Simulation summary

crystal	system	theory	remark	result
OH⁻(aq) with N(CH3)4⁺(aq) cleaving the Si-Si bond of SiHF-Si on an edge of a ten-atom silicon cluster capped with H modelling a (100) surface	associative reaction path, 1 M etchant as a preformed complex, 3 added explicit waters	ωB97M-V/C-PCM//B3LYP-D4	this method missed its lab check; the change with temperature is unreliable; rough, as its top isn't a saddle	log10 of the pseudo-first-order Eyring rate constant per bond in s⁻¹ at 80 °C and 1 mol/L preassociated etchant 6.3
cleavage of the W–O bond by aqueous HF2⁻ in the WO2(OH)-OWO2OH cluster model of WO3	2 extra explicit H2O, [etchant] = 1 M, incoming ligand coordinates to the metal first	ωB97M-V/C-PCM//B3LYP-D4	this method missed its lab check; the change with temperature is unreliable; rough, as its top isn't a saddle; the metal has fewer neighbors than in many solids, so may react far more easily than its film; the metal may hold too few waters; ωB97M-V's barriers on metals are below measured ones; forms with a further bridge, which can be much lower, were left out	log₁₀(k_TST/s⁻¹) per bond (80 °C, [etchant] = 1 M) 7.0
F⁻-induced Si–N bond scission in Si(NH2)2(OH)-NHSiH3 (a cluster representing silicon nitride) in water	1 further explicit water, etchant at 1 mol/L, associative path	r2SCAN-D4/SMD//B3LYP-D4	this method missed its lab check; the change with temperature is unreliable; with so few waters the barrier may be far off; ωB97M-V's Si-N barriers are far below those from measured etch rates	log₁₀(k_TST/s⁻¹) per bond (80 °C, [etchant] = 1 M) 6.0
aqueous cleavage of the Si-N bond of Si(OSiH3)(NH2)2-NHSiH3 (a cluster model of silicon oxynitride) by HO2⁻ (keeping its O-O bond)	associative pathway, 3 additional explicit waters, etchant concentration 1 mol/L	PBE0-D3(BJ)/SMD//B3LYP-D4	this method missed its lab check; the change with temperature is unreliable; ωB97M-V's Si-N barriers are far below those from measured etch rates	log₁₀(k_TST/s⁻¹) per bond (80 °C, [etchant] = 1 M) 4.3